Calculated properties

1. YNi2Ga2 in P4/nmm: r2SCAN+rVV10 plasma energy along the a direction 5.14 eV, plasma frequency along the b axis 5.14 eV, unscreened plasma frequency along c 3.59 eV, max. eigenvalue of the ω_p tensor 5.14 eV
2. BaAu2Sn2 in P4/nmm: r2SCAN+rVV10 plasma energy along the a direction 5.54 eV, plasma frequency along the b axis 5.54 eV, unscreened plasma frequency along c 3.67 eV, max. eigenvalue of the ω_p tensor 5.54 eV
3. KSrN4 in C2/m: r2SCAN+rVV10 plasma energy along the a direction 1.74 eV, plasma frequency along the b axis 1.53 eV, unscreened plasma frequency along c 1.05 eV, max. eigenvalue of the ω_p tensor 1.85 eV
4. La4Sb3S in P2/c: r2SCAN+rVV10 plasma energy along the a direction 3.01 eV, plasma frequency along the b axis 2.97 eV, unscreened plasma frequency along c 3.03 eV, max. eigenvalue of the ω_p tensor 3.19 eV
5. CaAg6Ge2 in P4/mmm: r2SCAN+rVV10 plasma energy along the a direction 5.39 eV, plasma frequency along the b axis 5.39 eV, unscreened plasma frequency along c 5.81 eV, max. eigenvalue of the ω_p tensor 5.81 eV
6. Na6GaGe2 in R-3m: r2SCAN+rVV10 plasma energy along the a direction 1.83 eV, plasma frequency along the b axis 1.83 eV, unscreened plasma frequency along c 4.40 eV, max. eigenvalue of the ω_p tensor 4.40 eV
7. Sc2TeI2 in R-3m: r2SCAN+rVV10 plasma energy along the a direction 3.61 eV, plasma frequency along the b axis 3.61 eV, unscreened plasma frequency along c 0.48 eV, max. eigenvalue of the ω_p tensor 3.61 eV
8. Ta2Te3 in C2/m: r2SCAN+rVV10 plasma energy along the a direction 1.77 eV, plasma frequency along the b axis 1.90 eV, unscreened plasma frequency along c 1.63 eV, max. eigenvalue of the ω_p tensor 1.90 eV
9. Ba2BiO4 in I4/mmm: r2SCAN meta-GGA plasma energy along the a direction 3.43 eV, plasma frequency along the b axis 3.43 eV, unscreened plasma frequency along c 0.15 eV
10. Pd2AsSe in P21/c: r2SCAN+rVV10 plasma energy along the a direction 3.11 eV, plasma frequency along the b axis 2.63 eV, unscreened plasma frequency along c 2.89 eV, max. eigenvalue of the ω_p tensor 3.69 eV
11. In3Te2 in R-3m: r2SCAN+rVV10 plasma energy along the a direction 3.36 eV, plasma frequency along the b axis 3.36 eV, unscreened plasma frequency along c 4.85 eV, max. eigenvalue of the ω_p tensor 4.85 eV
12. Ta5Ga2As in I4/mcm: r2SCAN+rVV10 plasma energy along the a direction 2.70 eV, plasma frequency along the b axis 2.70 eV, unscreened plasma frequency along c 2.54 eV, max. eigenvalue of the ω_p tensor 2.70 eV